Simulation summary

Q: What does r2SCAN meta-GGA give for TiFe4Au in F-43m?
A: The site-projected magnetic moment of Ti is -1.20 μB, the site-projected magnetic moment of Fe is 2.68 μB and the site-projected magnetic moment of Au is 0.07 μB.

Q: What does r2SCAN+rVV10 give for NaCeBr4 in C2/m, #12?
A: The site-projected magnetic moment of Ce is 1.01 μB.

Task: estimate the r2SCAN meta-GGA result for Y3Co2Ni7 in R-3m, #166.
Answer: site-projected magnetic moment of Co 1.78 μB

Task: estimate the r2SCAN meta-GGA result for Y16Mg3Rh4Al in R3m, #160.
Answer: site-projected magnetic moment of Mg 0.04 μB

Q: What does r2SCAN+U+rVV10 give for BaV2Cl6 in P-31m, #162?
A: The site-projected magnetic moment of V is 2.51 μB.

Task: estimate the r2SCAN meta-GGA result for Ni2Ir in Pnma.
Answer: site-projected magnetic moment of Ir 0.74 μB

Task: estimate the r2SCAN meta-GGA result for MnNiIr6 in P4/mmm, #123.
Answer: site-projected magnetic moment of Mn 3.27 μB and site-projected magnetic moment of Ni -1.02 μB

Q: What does r2SCAN meta-GGA give for Zr2NbPd9 in P4/mmm, #123?
A: The site-projected magnetic moment of Nb is 0.75 μB.

Task: estimate the r2SCAN+U+rVV10 result for NiMn2O8 in P-3, #147.
Answer: site-projected magnetic moment of Ni 1.61 μB and site-projected magnetic moment of Mn 0.11 μB

Q: What does r2SCAN meta-GGA give for Mn3ZnC2 in P63/mmc, #194?
A: The site-projected magnetic moment of Zn is -0.10 μB and the site-projected magnetic moment of C is -0.22 μB.

Q: What does r2SCAN meta-GGA give for Li2CuRhF8 in Cmmm?
A: The site-projected magnetic moment of Cu is 0.84 μB and the site-projected magnetic moment of Rh is 0.49 μB.

Q: What does r2SCAN meta-GGA give for FePdPt4 in P4/mmm?
A: The site-projected magnetic moment of Fe is 3.35 μB and the site-projected magnetic moment of Pd is 0.26 μB.